First-principles data

crystal, case, method, remark, result
In substituting for Si near the a-SiO2/a-InGaZnO4 interface, "distance to interface 2 = 2.1 Å, in a-SiO2, O coordination number 4", HISS, one site in one model; a metastable level in HSE06; includes a wider rearrangement of the stack; not converged with the cell's size; the same calculation in HSE06 missed its lab check, transition level above valence band of amorphous InGaZnO4 (0/-1) 1.28 eV
Mg_Ga with added H near the a-Al2O3/a-InGaZnO4 interface, "2.3 Å deep in a-InGaZnO4, measured from interface 1", HISS, one site in one model; a metastable level in HSE06; includes a wider rearrangement of the stack; involves a charge at which the stack's own anions bond to each other; the same calculation in HSE06 missed its lab check, transition level above valence band of amorphous InGaZnO4 (+2/+1) 2.48 eV